DFT results

TASK gives Lu₂Zr₂Se₇ (Fd3̄m, #227) an effective mass of electrons of 0.37 m0.